With r2SCAN meta-GGA, we obtain for MoRu2Zn (P4/mmm, No. 123) an interband part of Im ε(ω) at a photon energy of 3 eV of 29 and an interband part of Im ε(ω) at a photon energy of 5 eV of 10. Calculations on Y4NiPt3 (Pm, No. 6) with r2SCAN meta-GGA yield an interband part of Im ε(ω) at a photon energy of 0.5 eV of 38, an interband part of Im ε(ω) at a photon energy of 0.75 eV of 43, an interband part of Im ε(ω) at a photon energy of 1 eV of 36, an interband part of Im ε(ω) at a photon energy of 1.25 eV of 27, an interband part of Im ε(ω) at a photon energy of 1.5 eV of 22 and an interband part of Im ε(ω) at a photon energy of 2 eV of 15. Calculations on Sr3Pd7In2 (R-3m, No. 166) with r2SCAN meta-GGA yield an interband part of Im ε(ω) at a photon energy of 0.5 eV of 72, an interband part of Im ε(ω) at a photon energy of 0.75 eV of 39, an interband part of Im ε(ω) at a photon energy of 1 eV of 32, an interband part of Im ε(ω) at a photon energy of 1.25 eV of 19, an interband part of Im ε(ω) at a photon energy of 1.5 eV of 19 and an interband part of Im ε(ω) at a photon energy of 2 eV of 18. With r2SCAN meta-GGA, we obtain for Ta3W (Cmmm, No. 65) an interband part of Im ε(ω) at a photon energy of 0.5 eV of 59, an interband part of Im ε(ω) at a photon energy of 0.75 eV of 23, an interband part of Im ε(ω) at a photon energy of 1 eV of 13, an interband part of Im ε(ω) at a photon energy of 1.25 eV of 11, an interband part of Im ε(ω) at a photon energy of 1.5 eV of 9.8 and an interband part of Im ε(ω) at a photon energy of 2 eV of 15.